DFT (LDA) run on AlN (wurtzite), Gd content 16.7% of cation sites, (0001) thin film under +2% biaxial strain, one quasirandom Al40Gd8N48 supercell (remark: not checked against measurements) finished: κ_⊥ (static, perpendicular to c, fixed strain) = 10.04, clamped static relative permittivity along the c axis = 12.55
ωB97M-V/SMD//B3LYP-D4 run on transformation of S(O)2(OH)(OOH) plus Si(OH)(SiH3)3 into H2SO4 plus Si(OH)(SiH3)2(OSiH3) under aqueous conditions, 1 molar in pure water, molecules treated as undissociated, explicit solvent omitted (remark: checked against only a few measurements) finished: reaction free energy at 25 °C = -539.4 kJ/mol, electronic energy of reaction = -544.3 kJ/mol
RPBE on r2SCAN+rVV10 geometries run on 1H-WSe2 monolayer, free-standing, with one top-side Se point vacancy and one Mg atom (remark: the same calculation in r2SCAN+rVV10 missed its lab check; the top is a crossing of two electronic states) finished: saddle-point energy for permeation relative to the free atom = 4.00 eV, transition-state energy of through-layer migration, adatom on the pristine layer as reference = 3.94 eV
DFT (r2SCAN) run on Si-I, pair made of substitutional Ge and interstitial H, total magnetization (μB): 1 for q = 0, 0 for q = -1, metastable minimum for q = 0 (remark: one charge is never the lowest (negative U); this method missed its lab check) finished: (-1/0) defect level above the top of the valence band = 0.24 eV, (-1/0) defect level below the bottom of the conduction band = 0.54 eV
transition-state theory on rev-vdW-DF2//r2SCAN+rVV10 run on a-SiO2 with an OH site density of 4.1 sites/nm², reaction O-H* + Hf(NMe2)4 → O-Hf(NMe2)3* + HNMe2 (Hf(NMe2)4 = tetrakis(dimethylamido)hafnium) at a full inhibitor layer of butanoic acid (bound by nPrCOOH + OH* → C4H7O2* + H2O; 3.4 per nm²), in-plane cell area 1.45 nm², pressure of the gas 10 Pa (remark: not checked against measurements; an unconfirmed saddle; one patch of a glass that a learned potential made; the slab has a lower form; with estimated vibrations) finished: log10(r_net / s⁻¹) per site at 150 °C, competing reactions neglected = -14.1, log10(r_net / s⁻¹) per site at 250 °C, competing reactions neglected = -12.4, log10(r_net / s⁻¹) per site at 350 °C, competing reactions neglected = -11.2
ωB97M-V//ωB97X-D3(BJ) run on dissociation of HfCl2I⁻ into HfClI and Cl⁻ in the gas phase (remark: not checked against measurements; spin-contaminated) finished: ΔE of dissociation at 0 K = 2.86 eV
ωB97M-V with measured sublimation enthalpies run on reaction MoCp(CO)2(NO)(g) + 3/2 O2(g) → Mo(s) + HCN(g) + 6 CO(g) + 2 H2(g) (remark: this method missed its lab check) finished: ΔH_298K for the reaction = -3.75 eV
transition-state theory on rev-vdW-DF2//r2SCAN+rVV10 run on amorphous Si3N4 with 4.3 NH2 and 4.3 NH per nm², reaction RuO4 → RuO4* (in which the surface's Si-N bond parts) at a full inhibitor layer of butanoic acid (bound by nPrCOOH + NH2* → C4H7O2* + NH3; 4.3 per nm²), 1.16 nm² cell, gas at 10 Pa (remark: not checked against measurements; from a constrained structure, not a true saddle; its edge-sharing tetrahedra may be unusually reactive; its electronic state is in doubt; one patch of a glass that a learned potential made; the final products' energy is unknown; the slab has a lower form; with estimated vibrations) finished: log10(r_net / s⁻¹) per site at 150 °C, competing reactions neglected = -57.1, log10(r_net / s⁻¹) per site at 250 °C, competing reactions neglected = -46.0, log10(r_net / s⁻¹) per site at 350 °C, competing reactions neglected = -38.4
optB88-vdW//r2SCAN+rVV10 run on bare (0001) face of ruthenium, reaction [C6H13S]* + HfCp(NMe2)3 → NMe2* + [C6H13S]Hf(C5H5)(NMe2)2 (HfCp(NMe2)3 = (cyclopentadienyl)tris(dimethylamido)hafnium) at a full inhibitor layer of hexanethiol (bound by HexSH → C6H13S* + ½ H2; 5.7 per nm²), less one molecule per cell,, 1.57 nm² supercell (remark: not checked against measurements; from a constrained structure, not a true saddle) finished: transition-state energy relative to the separated reactants = 5.34 eV, activation barrier from the adsorbed state = 6.33 eV
ωB97M-V//ωB97X-D3(BJ) run on gaseous CrOI2, name: diiodooxochromium (remark: not checked against measurements) finished: adiabatic electron affinity E_ea = 3.38 eV
RPBE//rev-vdW-DF2 run on the reaction Al(N(CH3)2)2(EtCp)* → Al(N(CH3)2)2* + (EtCp)* on Al/Ni-terminated NiAl(110) (remark: this method puts whole depositions too far uphill) finished: energy of reaction with all species adsorbed separately = 0.03 eV
r2SCAN+rVV10 run on Ga0.75Sc0.25N (wurtzite), Lu content 8.33% of cation sites, zero pressure, one Ga32Sc12Lu4N48 SQS finished: average effective coordination number of Ga = 4.0, average bond length of Ga = 1.961 angstrom, average effective coordination number of Lu = 4.0, average bond length of Lu = 2.155 angstrom, average effective coordination number of Sc = 4.0, average bond length of Sc = 2.084 angstrom
BEEF-vdW on rev-vdW-DF2 geometries run on Cu(111) (clean surface), ordered monolayer of the sulfonic acid C18H38O3S (R-SO3H → RSO3* + ½ H2, R = octadecyl), molecules packed at 3.64 per nm², 1 to a cell (remark: this kind of calculation missed its lab check; such changes were mostly too negative) finished: Φ_coated − Φ_uncoated = 0.18 eV
PBEsol (partly with r2SCAN force constants) + T-matrix and Boltzmann transport run on GaInO4Zn (R3m), Fe on the Zn site, ordered cell, q = +2, 4 unpaired spins, no phonon-electron scattering, n_def = 1e20 cm⁻³, isotropic average (remark: the same calculation in r2SCAN missed its lab check on dopants that give free carriers; the defect's scattering is probably a little low; leaves out scattering by the defect's spin or reorientation; the real, disordered material conducts heat much less well; probably a little high, from the phonon mesh) finished: drop in κ_lat at T = 300 K = 18 %, excess thermal resistivity at 300 K = 9.5 m K/kW
detailed balance with unit sticking on r2SCAN+rVV10//rev-vdW-DF2 run on MoO2Cl2 adsorbed on Mo/N-terminated β-Mo2N(001) (remark: the same calculation in rev-vdW-DF2 missed its lab check on binding energies) finished: log₁₀ of the desorption rate coefficient in s⁻¹ at 200 °C = -44.6, log₁₀ of the desorption rate coefficient in s⁻¹ at 300 °C = -33.5, log₁₀ of the desorption rate coefficient in s⁻¹ at 400 °C = -25.8
DFT-PBEsol run on wurtzite AlN with In on 16.7% of the cation sites and Y on 16.7% of the cation sites, stress-free, one quasi-random Al32In8Y8N48 cell, single domain (remark: the same calculation in r2SCAN+rVV10 missed its lab check) finished: d33 = 10.6 pm/V, d31 = -4.7 pm/V, d15 = -5.7 pm/V, d33,f with in-plane substrate clamping, along c = 6.59 pm/V
r2SCAN ΔSCF on r2SCAN+rVV10 geometries run on bare (001) surface of C54-TiSi2, surface Ti atom (bonded to 8 Si, and to N of the adsorbate; level with the adsorbate-free surface's top heavy atom) beside intact adsorbed NH3, adsorbed at an areal density of 0.64/nm² (remark: its lab check passed, but had no case like this; the thin slab distorts; the surface is metastable, as it has a lower form) finished: ΔE_B(Ti 2p3/2) relative to the substrate line = 0.66 eV, initial-state part of BE(Ti 2p3/2) − BE(substrate Ti 2p3/2) = 0.99 eV, Ti 2p3/2 XPS shift due to final-state effects, measured from the substrate's own peak = -0.33 eV
r2SCAN+rVV10 run on a rearranged form of bare monoclinic HfO2(001), after adsorbing 11.4 HCl per nm², 1.05 nm² cell (remark: a rebuilt layer, which a real surface needn't reach) finished: mean Bader charge before the modification, lifted surface Hf bonded to 4 Cl of the added atoms = 2.65 e, mean Bader charge of lifted surface Hf bonded to 4 Cl from the added atoms, after modification = 2.56 e, mean d(Hf–O) of intact back bonds before modification (lifted surface Hf bearing 4 added Cl) = 1.927 angstrom, average length of the intact Hf–O back bonds after surface modification (lifted surface Hf bonded to 4 added Cl) = 2.184 angstrom
DFT (r2SCAN) run on AlMo3 (Pm-3n), fluorine trapped by the molybdenum vacancy, 1 Al and 2 Mo around the fluorine atom (remark: rough, from a coarse k-mesh) finished: relaxation volume = 0.4 Å³
ωB97M-V/SMD//B3LYP-D4 run on intermediate in the aqueous cleavage of the Si-O bond of Si(OH)3-OSi(OH)3 (a cluster model of SiO2) by HO2⁻ (keeping its O-O bond), 3 further explicit waters, etchant at 1 mol/L, associative path; at this point: adduct finished: Wiberg bond index of the Si–O bond to the leaving group = 0.63, IAO charge on the central Si atom = 1.86 e, IAO atomic charge on the departing O atom = -1.02 e
r2SCAN+rVV10 run on Gd-substituted polar orthorhombic ZrO2 with Gd on 12.5% of cation sites and 3.12% of the O sites vacant to compensate it, (111) thin film under 0% biaxial strain, one quasirandom Zr28Gd4O62 supercell (remark: a more distorted form of the stress-free polar phase is lower) finished: mean Bader net atomic charge on gadolinium = 2.22 e, mean Bader net atomic charge on zirconium = 2.68 e, mean Bader net atomic charge on oxygen = -1.35 e
r2SCAN+rVV10 run on surface-hydroxylated α-Al2O3(0001) with both non-bridging (5.1 nm⁻²) and bridging (5.1 nm⁻²) OH, band of the Al-O stretch of OH bonded to Al (mixed with the motion of the slab's own bonds; 7 modes per cell), cell area 1.4 nm² (remark: such values missed their lab check in r2SCAN+rVV10) finished: ω_harm (lowest mode of the band) = 853 1/cm, harmonic vibrational frequency of the band's highest mode = 877 1/cm
rev-vdW-DF2//r2SCAN+rVV10 run on reconstructed hydroxylated hexagonal La2O3(0001) (OH-terminated) with 5.0 OH/nm² replaced by F, 1.20 nm² surface cell finished: change in vacuum level on surface modification, aligned to the potential in the slab interior = 0.58 eV
CCSD(T)//ωB97X-D3(BJ) run on gaseous CuI2, name: copper diiodide (remark: not checked against measurements) finished: adiabatic electron affinity E_ea = 4.29 eV
ωB97M-V//PBE0-D3(BJ) run on gas-phase reaction Fe(dmap)2 → Fe(dmap) + dmap, dmap: 1-dimethylamino-2-propoxo (remark: not checked against measurements; the functionals disagree widely; a ground state's spin is unsure) finished: bond dissociation enthalpy (BDE) at 298 K = 474.1 kJ/mol, ΔG (298 K, 1 bar) = 410 kJ/mol, ΔG (500 K, 1 bar) = 363 kJ/mol, ΔG (700 K, 1 bar) = 318 kJ/mol
transition-state theory on HSE06-D3(BJ) on r2SCAN+rVV10 geometries run on one H2S molecule on free-standing nanoporous graphene (one C6 ring removed, 6 edge atoms each passivated by one H) (remark: not checked against measurements; rough, by a factor of ten or more; no tunnelling) finished: log10 of the through-sheet barrier-crossing rate (s⁻¹ per pore, from the gas phase at 1 bar, 25 °C) = -47.5, log10 of the through-sheet barrier-crossing rate (s⁻¹ per pore, from the gas phase at 1 bar, 400 °C) = -18.8
B2GP-PLYP-D3(BJ)//ωB97X-D3(BJ) run on reaction ZrCl3(g) + e⁻ → ZrCl2(g) + Cl⁻(g) (remark: not checked against measurements) finished: thermochemical threshold at 0 K = 1.78 eV
r2SCAN+rVV10//rev-vdW-DF2 run on SiHCl2* → SiCl2* + H* on the Si-terminated NiSi2(111) surface (remark: not checked against measurements) finished: energy of reaction with all species adsorbed separately = 0.21 eV
r2SCAN+rVV10 run on Ru self-diffusion along the coincidence interface of Ru(0001) with two sheets of graphene, 13:16 surface unit cell match, twist angle 13.9°, graphene strain -1% and -1% (remark: the same calculation in r2SCAN missed its lab check; an idealized interface; not relaxed in its magnetic state) finished: formation energy of a Ru vacancy, E_f^vac = 1.18 eV
PBEsol on r2SCAN geometries run on CNTi2 (I4_1/amd), vacancy-assisted Ag migration, ordered alloy, substitutional on the Ti site, paired with a Ti vacancy (remark: the same calculation in r2SCAN missed its lab check; diffusion in real samples may be far faster) finished: Q with thermal equilibrium vacancies (relative to bulk Ti) = 9.61 eV
DFT (r2SCAN) run on layered hexagonal GaN doped with 16.7 cat% La, held flat, epitaxially strained to the (0001) plane of the wurtzite phase at +1% biaxial strain, single Ga40La8N48 SQS (remark: the same calculation in HSE06 missed its lab check) finished: theoretical E_g (counting any defect levels) = 1.38 eV
HSE06 + Boltzmann transport with a constant mean free path run on cubic perovskite CaH3Ni, crystal structure from r2SCAN (remark: the same calculation in r2SCAN missed its lab check) finished: initial slope dρ_H/dB of the ordinary Hall resistivity at 295 K (negative if electron-like) = 1.59 ×10⁻¹⁰ m³/C